Computed values

Task: estimate the rev-vdW-DF2 result for the band of the symmetric C-H stretch of CH2 bonded to two C (2 modes per cell) at the reacting site after the step O-H* + SiMe3(NC4H8) → O-SiMe2(NC4H8)* + CH4 on amorphous SiO2 with 4.1 OH per nm² (1.5 nm² cell) (remark: such values missed their lab check in r2SCAN+rVV10; one small patch, and a learned potential made the glass; the product may have lower forms).
Answer: harmonic wavenumber (intensity-weighted mean) 2950 cm-1